Computed values

According to DFT-PBEsol, a neutral P-on-Sn antisite in BaPd4SnP2 [P4/mmm] (32-atom cell, from the pure elements) has a formation energy of 0.44 eV.

At the PET-OMat-S (machine-learned potential) level, the neutral zinc vacancy (VZn) (site 3 of 6) in MgS7Zn6 [R3m] (42 atoms per supercell, pure elements as reference) shows a formation energy of 3.81 eV.

According to DFT-HSE06, a neutral Nb vacancy in Ta2Nb [I4/mmm] (27-atom cell, Nb-rich) (remark: doubtful: it includes the strain energy of another functional's geometry) has a formation energy of 3.32 eV.

According to mBEEF, a neutral Hf-on-Sc antisite in Sc3Hf5N8 [R-3m] (32-atom cell, from the pure elements) (remark: doubtful: it includes the strain energy of another functional's geometry) has a formation energy of 0.81 eV.

At the DFT-r2SCAN level, the neutral platinum vacancy (VPt) (5-fold site) in Ga7Pt4Sr3 [P-1] (28 atoms per supercell, pure elements as reference) shows a formation energy of 2.31 eV.

At the DFT-PBEsol level, the neutral silicon vacancy (VSi) (next to 1 Ge and 3 Si) in ordered Ge0.25Si0.75 [Pmmn] (32-atom host supercell, Si-rich regime) shows a formation energy of 3.45 eV.

At the HSE06+D3(BJ) level, the neutral tellurium vacancy (VTe) (site 3 of 3) in Ga3In5Se5Te3 [P1] (32 atoms per supercell, pure elements as reference) (remark: doubtful: it includes the strain energy of another functional's geometry) shows a formation energy of 2.40 eV.

At the BLYP level, neutral silver on the copper site (AgCu) (site 2 of 3) in AgCu7 [Cmmm] (32-atom host supercell, Cu-rich regime) (remark: doubtful: it includes the strain energy of another functional's geometry) shows a formation energy of 0.18 eV.

According to MACE-MPA-0 (machine-learned potential), a neutral Ga-on-Sn antisite in Fe3GaSn2 [P6/mmm] (36-atom cell, from the pure elements) has a formation energy of -0.39 eV.

According to DFT-HSE06, a neutral Ag vacancy (site 1 of 4) in Ag9In2Bi [P4/mmm] (24-atom cell, from the pure elements) (remark: doubtful: it includes the strain energy of another functional's geometry) has a formation energy of 0.62 eV.

At the DFT-HSE06 level, a neutral Mo-on-Se antisite (next to 3 Mo) in WMo3S4Se4 [Pmm2] (24-atom cell, from the pure elements) (remark: doubtful: it includes the strain energy of another functional's geometry) shows a formation energy of 4.75 eV.

At the DFT-r2SCAN level, a neutral Ba vacancy (site 1 of 3) in LiBa5Nb4O15 [R-3m] (25-atom cell, from the pure elements) shows a formation energy of 6.99 eV.

According to DFT-r2SCAN, the neutral indium vacancy (VIn) (site 2 of 2) in Al3As6BIn2 [Cm] (36 atoms per supercell, pure elements as reference) has a formation energy of 3.12 eV.

At the SG4 level, a neutral Cd vacancy in Rb2CdSnTe4 [I-42m] (32-atom cell, from the pure elements) (remark: doubtful: it includes the strain energy of another functional's geometry) shows a formation energy of 2.76 eV.

According to DFT-r2SCAN, the neutral magnesium vacancy (VMg) in MgMnO2 [C2/m] (32 atoms per supercell, pure elements as reference) (remark: doubtful) has a formation energy of 3.47 eV.

According to SevenNet-0 (machine-learned potential), neutral aluminum on the cobalt site (AlCo) in Al5CoY [P4/mmm] (28 atoms per supercell, pure elements as reference) has a formation energy of 2.34 eV.

At the PET-MAD-S 1.6 (machine-learned potential) level, the neutral nitrogen vacancy (VN) (site 1 of 4) in AlN8ScY6 [P2/m] (32 atoms per supercell, pure elements as reference) shows a formation energy of 3.63 eV.

At the PET-OMat-S (machine-learned potential) level, a neutral phosphorus self-interstitial (P_i) in As3PS3Y8 [R-3m] (30 atoms per supercell, pure elements as reference) shows a formation energy of -3.59 eV.

At the PET-OMat-S (machine-learned potential) level, the neutral nitrogen vacancy (VN) (site 2 of 4) in GeN4Si2 [P2_1/m] (28 atoms per supercell, pure elements as reference) shows a formation energy of 3.14 eV.

At the DFT-r2SCAN level, neutral arsenic on the copper site (AsCu) in AsBaBiCu [P4/nmm] (32 atoms per supercell, pure elements as reference) shows a formation energy of 0.74 eV.

According to SCAN, neutral niobium on the ruthenium site (NbRu) in MoNb3Ru2 [P4/mmm] (24 atoms per supercell, pure elements as reference) (remark: doubtful: it includes the strain energy of another functional's geometry) has a formation energy of -0.25 eV.

According to DFT-HSE06, the neutral yttrium vacancy (VY) (site 1 of 2) in HfN4Y2Zr [P2/m] (64 atoms per supercell, pure elements as reference) (remark: doubtful: it includes the strain energy of another functional's geometry) has a formation energy of 2.79 eV.

At the PET-OMat-S (machine-learned potential) level, the neutral yttrium vacancy (VY) in Co2Si2Y [I4/mmm] (25 atoms per supercell, pure elements as reference) shows a formation energy of 4.10 eV.

At the TM level, neutral zirconium on the tin site (ZrSn) in Hf2Se10Sn2Zr [P-3m1] (45 atoms per supercell, pure elements as reference) (remark: doubtful: it includes the strain energy of another functional's geometry) shows a formation energy of -2.18 eV.

According to DFT-r2SCAN, the neutral platinum vacancy (VPt) (12-fold site) in AlPt5Si [P4/mmm] (28 atoms per supercell, pure elements as reference) (remark: doubtful) has a formation energy of 1.08 eV.

At the DFT-r2SCAN level, a neutral Ni vacancy in PtNiAl2 [I-4m2] (36-atom cell, from the pure elements) shows a formation energy of 1.20 eV.

According to HSE06+D3(BJ), the neutral selenium vacancy (VSe) (site 9 of 9) in Hf4SSe9Ta [P1] (30 atoms per supercell, pure elements as reference) (remark: doubtful: it includes the strain energy of another functional's geometry) has a formation energy of 3.42 eV.

According to PET-OMAD-S (machine-learned potential), the neutral lanthanum vacancy (VLa) (site 1 of 2) in La2PdSb2 [P6_3mc] (40 atoms per supercell, pure elements as reference) has a formation energy of 3.24 eV.

According to GAM, the neutral zinc vacancy (VZn) (next to 8 Ti and 6 Zn) in HfTi2Zn3 [P4/mmm] (24 atoms per supercell, pure elements as reference) has a formation energy of 2.68 eV.

According to DFT (LDA), a neutral In vacancy (site 2 of 3) in In5P3Sb2 [C2] (30-atom cell, from the pure elements) (remark: doubtful: it includes the strain energy of another functional's geometry) has a formation energy of 3.35 eV.

According to DFT-HSE06, a neutral germanium self-interstitial (Ge_i) in CrGeMn2S6 [R3] (30 atoms per supercell, pure elements as reference) (remark: doubtful: it includes the strain energy of another functional's geometry) has a formation energy of 2.98 eV.

According to DFT-r2SCAN, the neutral nitrogen vacancy (VN) (next to 2 Hf, 1 Ti and 3 Zr) in HfN6TiZr4 [Pm] (24 atoms per supercell, pure elements as reference) has a formation energy of 3.51 eV.